## initially bare α-Al2O3(0001), then modified (O replaced by 2 F: 0.7 per nm²), recoil ejection of F from the surface, kick along the outward normal to the F atom, which has 3 F-Al bonds to the surface and lies 2.33 Å below the highest atom, 1.37 nm² cell at 0 K
r²SCAN molecular dynamics results
remark: not checked against measurements; from the kinematics of one elastic head-on hit from behind, so not a sputtering threshold
He ion energy required to give the threshold recoil in a head-on elastic collision: 25.5 eV
Ne ion energy required to give the threshold recoil in a head-on elastic collision: 14.7 eV
Ar ion energy required to give the threshold recoil in a head-on elastic collision: 16.8 eV
Kr ion energy required to give the threshold recoil in a head-on elastic collision: 24.3 eV
Xe ion energy required to give the threshold recoil in a head-on elastic collision: 33.2 eV
incident e⁻ energy at the onset of ejection by direct momentum transfer: 114 keV

## AlN(0001), with NH2 on three in four of the top Al atoms and NH3 on the rest, then modified (NH2 replaced by Cl: 1.0 per nm²), recoil ejection of Cl from the surface, 1.00 nm² slab at 0 K, Cl launched along the outward normal from 0.22 Å below the top atom, 1 bond to substrate Al
r²SCAN molecular dynamics results
remark: not checked against measurements; it probably comes clear as an ion, and the cost of making it neutral is counted; from the kinematics of one elastic head-on hit from behind, so not a sputtering threshold
He ion energy required to give the threshold recoil in a head-on elastic collision: 18.5 eV
Ne ion energy required to give the threshold recoil in a head-on elastic collision: 7.28 eV
Ar ion energy required to give the threshold recoil in a head-on elastic collision: 6.76 eV
Kr ion energy required to give the threshold recoil in a head-on elastic collision: 8.06 eV
Xe ion energy required to give the threshold recoil in a head-on elastic collision: 10.1 eV
incident e⁻ energy at the onset of ejection by direct momentum transfer: 99.1 keV

## (0001) plane of graphite, recoil ejection of C from the surface, C given momentum along the outward surface normal, 3 C-C bonds to the rest of the surface, no atom above it, 1.30 nm² cell, 0 K
r²SCAN molecular dynamics results
remark: this method missed its lab check on differences between elements' cohesive energies; from the kinematics of one elastic head-on hit from behind, so not a sputtering threshold
He ion energy required to give the threshold recoil in a head-on elastic collision: 28.5 eV
Ne ion energy required to give the threshold recoil in a head-on elastic collision: 22.8 eV
Ar ion energy required to give the threshold recoil in a head-on elastic collision: 30.0 eV
Kr ion energy required to give the threshold recoil in a head-on elastic collision: 48.7 eV
Xe ion energy required to give the threshold recoil in a head-on elastic collision: 69.5 eV
incident e⁻ energy at the onset of ejection by direct momentum transfer: 106 keV

## clean TiN(100) after replacing N with 3 Cl at 2.8 nm⁻², recoil ejection of Cl from the surface, Cl recoil perpendicular to and away from the surface, site 1.02 Å below the outermost atom, 3 Cl–Ti surface bonds, cell area 0.71 nm², 0 K
r²SCAN molecular dynamics results
remark: not checked against measurements; the fragment may still share charge with the slab where its flight was stopped; from the kinematics of one elastic head-on hit from behind, so not a sputtering threshold
He ion energy required to give the threshold recoil in a head-on elastic collision: 14.0 eV
Ne ion energy required to give the threshold recoil in a head-on elastic collision: 5.50 eV
Ar ion energy required to give the threshold recoil in a head-on elastic collision: 5.11 eV
Kr ion energy required to give the threshold recoil in a head-on elastic collision: 6.09 eV
Xe ion energy required to give the threshold recoil in a head-on elastic collision: 7.60 eV
incident e⁻ energy at the onset of ejection by direct momentum transfer: 76.5 keV

## monolayer of MoS2, then modified (S replaced by 2 O: 5.7 per nm²), recoil ejection of Mo from the surface, Mo launched straight out along the surface normal, 3×Mo-S + 3×Mo-O bonds, 3.67 Å under the highest atom, A = 1.40 nm², T = 0 K
r²SCAN molecular dynamics results
remark: not checked against measurements; it probably has to squeeze past another atom; from the kinematics of one elastic head-on hit from behind, so not a sputtering threshold
He ion energy required to give the threshold recoil in a head-on elastic collision: 104 eV
Ne ion energy required to give the threshold recoil in a head-on elastic collision: 27.8 eV
Ar ion energy required to give the threshold recoil in a head-on elastic collision: 19.2 eV
Kr ion energy required to give the threshold recoil in a head-on elastic collision: 16.0 eV
Xe ion energy required to give the threshold recoil in a head-on elastic collision: 16.3 eV
incident e⁻ energy at the onset of ejection by direct momentum transfer: 476 keV

## rearranged form of bare β-Ga2O3(010), recoil ejection of Ga from the surface, kick 25° from the outward normal at a random open azimuth to the Ga atom, which has 4 Ga-O bonds to the surface and lies 0.29 Å below the highest atom, 1.37 nm² cell at 0 K
r²SCAN molecular dynamics results
remark: not checked against measurements; a weaker kick sends it skimming sideways, and might free it in the end; from the kinematics of one elastic head-on hit from behind, so not a sputtering threshold
He ion energy required to give the threshold recoil in a head-on elastic collision: 72.3 eV
Ne ion energy required to give the threshold recoil in a head-on elastic collision: 21.3 eV
Ar ion energy required to give the threshold recoil in a head-on elastic collision: 16.0 eV
Kr ion energy required to give the threshold recoil in a head-on elastic collision: 15.0 eV
Xe ion energy required to give the threshold recoil in a head-on elastic collision: 16.4 eV
incident e⁻ energy at the onset of ejection by direct momentum transfer: 351 keV

## bare amorphous HfO₂, recoil ejection of O from the surface, O recoil perpendicular to and away from the surface, site 2.20 Å below the outermost atom, 4 O–Hf surface bonds, cell area 1.19 nm², 0 K
r²SCAN molecular dynamics results
remark: not checked against measurements; a learned potential made the glass; from the kinematics of one elastic head-on hit from behind, so not a sputtering threshold
He ion energy required to give the threshold recoil in a head-on elastic collision: 17.3 eV
Ne ion energy required to give the threshold recoil in a head-on elastic collision: 11.2 eV
Ar ion energy required to give the threshold recoil in a head-on elastic collision: 13.6 eV
Kr ion energy required to give the threshold recoil in a head-on elastic collision: 20.6 eV
Xe ion energy required to give the threshold recoil in a head-on elastic collision: 28.6 eV
incident e⁻ energy at the onset of ejection by direct momentum transfer: 75.2 keV